Calculated properties

Ca₃Lu₃Ir₃PtGe₂Si₄ [Cm] by DFT-r2SCAN => B_0 103 GPa
Nb2AuSi2Sb2 [P-4m2] by DFT-r2SCAN => B_0 118 GPa
La₂MgO₂ [I4/mmm] by DFT-r2SCAN => B_0 42 GPa
Ca2U2O7 [Fd-3m] by DFT-r2SCAN => B_0 107 GPa
NaY2Se3 [P63/mmc] by DFT-r2SCAN => B_0 51 GPa
Cr3SnN [P-4m2] by DFT-r2SCAN => B_0 116 GPa
HgSn₉Se₁₈ [R3̄m] by r2SCAN+rVV10 => B_0 29 GPa
KHf₄Si₆Te₂ [Cmmm] by r2SCAN+rVV10 => B_0 85 GPa
Zr₂VAl₃ [R3̄m] by DFT-PBEsol => B_0 123 GPa
CoRu₃Si₄ [Im3̄m] by DFT-r2SCAN => B_0 260 GPa
WTcIr₂ [Cmcm] by DFT-r2SCAN => B_0 365 GPa
HgCdSeS [I2₁2₁2₁] by r2SCAN+rVV10 => B_0 58 GPa
Sc₂RuGa [Fm3̄m] by DFT-r2SCAN => B_0 122 GPa
MgCd2MnTe4 [I-4] by DFT-r2SCAN => B_0 40 GPa
Cs₆HfTeF₈ [Fm3̄m] by r2SCAN+rVV10 => B_0 24 GPa
MoCuCd₆As₁₆ [I222] by r2SCAN+rVV10 => B_0 53 GPa